DFT results

According to r2SCAN+rVV10, TlAgHg3S4 [C2, No. 5] has a total magnetic moment per atom of 0.00 Bohr magnetons per atom.
At the GGA-PBE level, In4SiS4 [P-42_1c, No. 114] shows a total magnetic moment per atom of 0.00 Bohr magnetons per atom.
According to GGA-PBE, Cr2AsO6 [P4_2/mnm, No. 136] has a total magnetic moment per atom of 0.00 Bohr magnetons per atom.
According to r2SCAN+rVV10, Rb2Ni3Se4 [Fmmm, No. 69] has a total magnetic moment per atom of 0.00 Bohr magnetons per atom.
According to r²SCAN, La2(CN2)NI [Cmmm, No. 65] has a total magnetic moment per atom of 0.00 Bohr magnetons per atom.
According to r²SCAN, U4FeSi3 [I4/mcm, No. 140] has a total magnetic moment per atom of 0.18 Bohr magnetons per atom.
According to r2SCANh, HfTaO4 [C2/m, No. 12] has a total magnetic moment per atom of 0.00 Bohr magnetons per atom.
According to GGA-PBE, H3POF6 [R3, No. 146] has a total magnetic moment per atom of 0.00 Bohr magnetons per atom.
At the r²SCAN level, LiAg3Ti2O6 [C2/m] shows a total magnetic moment per atom of 0.00 Bohr magnetons per atom.
According to r²SCAN, LaWMo3N5 [P4mm] has a total magnetic moment per atom of 0.00 Bohr magnetons per atom.
At the GGA-PBE level, Na4SnSe4 [P-421c] shows a total magnetic moment per atom of 0.00 Bohr magnetons per atom.
According to GGA-PBE, Co2P [Pnma, No. 62] has a total magnetic moment per atom of 0.12 Bohr magnetons per atom.